Computed values

Task: estimate the HISS result for the neutral point defect V_{Cl} in K₄MnCl₆ (potassium hexachloromanganate(II)) in Im3̄m, No. 229 (44-atom cell).
Answer: calculated largest Eg near the Fermi energy 3.752 eV, calculated ε(lowest unoccupied) − ε(highest occupied) 1.058 eV, net spin magnetic moment per cell 19 μB and highest spin magnetic moment among all atomic sites 4.652 μB

Task: estimate the DFT-r2SCAN result for Mg₂ZnS₂Se in Cmc2₁, No. 36.
Answer: conduction-band effective mass 0.23 m₀

Task: estimate the DFT-PBEsol result for PtAuPdCu3 in I4/mmm.
Answer: calculated Eg 0.0 eV

Task: estimate the r2SCAN+rVV10 result for Ni₅PdC₂ in C2, No. 5 (remark: doubtful: it includes the strain energy of another functional's geometry).
Answer: heat of formation 0.1 eV atom⁻¹

Task: estimate the r2SCAN+D3(BJ) result for ScCu₂O₄ in I4₁/a, No. 88.
Answer: D(E) averaged from about 0.4 eV below to about 0.4 eV above EF 0.255 states/eV per atom, spin polarisation of the electronic states near the Fermi level 89.46 % and highest spin magnetic moment among all atomic sites 0.339 μB

Task: estimate the DFT-PBEsol result for the point defect Mg_{Al} in Ta₃AlC₂ in P6₃/mmc, No. 194 (1 in 8).
Answer: D(E) averaged from about 0.4 eV below to about 0.4 eV above EF 0.242 states/eV per atom

Task: estimate the DFT-HSE06 result for Mg₂AlTaN₄ in Pmn2₁, No. 31.
Answer: calculated largest Eg near the Fermi energy 4.666 eV and calculated ε(lowest unoccupied) − ε(highest occupied) 4.666 eV

Q: What does PET-OMat-S (machine-learned potential) give for the point defect Pt_{Pd} (site 1 of 5) in NbPd₁₄Ag in P4/mmm, No. 123 (1 in 28)?
A: The energy of substitution is -0.1 eV.

Task: estimate the DFT-r2SCAN result for the (100) surface of NbNi4 in Imma (7.6 Å film).
Answer: mean nearest-neighbor separation 2.399 Å, extent of the slab's atomic coordinates along the surface normal 5.904 Å and min. internuclear distance 2.298 Å

Task: estimate the HISS result for an isolated sheet of Sn₂GeS₂Se₄ in C2/m, No. 12 (1 layer).
Answer: calculated Eg 1.4 eV

Q: What does HISS give for Bi₂Sb₄Se₄Te₅ in Cm, No. 8?
A: The calculated direct band gap is 0.438 eV.

Q: What does DFT-HSE06 give for the point defect Rh_{Sn} in La₂Sn₂O₇ (lanthanum stannate) in Fd3̄m, No. 227 (1 in 8)?
A: The calculated largest Eg near the Fermi energy is 1.890 eV, the calculated ε(lowest unoccupied) − ε(highest occupied) is 1.890 eV, the net spin magnetic moment per cell is 1 μB and the highest spin magnetic moment among all atomic sites is 0.686 μB.
When undoped La2Sn2O7 (pyrochlore, Fd-3m) is measured, the band gap is 4.5 eV.

Task: estimate the HISS result for WCr₂ in P6₃/mmc, No. 194.
Answer: calculated Eg 0.0 eV

Q: What does DFT-r2SCAN give for Hf2CoNi6 in C2/m?
A: The D(E) averaged from about 0.2 eV below to about 0.2 eV above EF is 0.803 states/eV per atom, the spin polarisation of the electronic states near the Fermi level is -28.56 % and the highest spin magnetic moment among all atomic sites is 1.452 μB.

Q: What does DFT-HSE06 give for a (112̄0) slab of Mg₆Ir₂Ag in P3̄m1, No. 164 (4.5 Å film)?
A: The D(E) averaged from about 0.2 eV below to about 0.2 eV above EF is 0.288 states/eV per atom.

Task: estimate the DFT-r2SCAN result for In₄Al₂B₂SbAs₇ in Cm, No. 8.
Answer: mixing energy relative to In₂AlBAs₄ and In₂AlBSb₄ in the Amm2 structure 17.18 meV atom⁻¹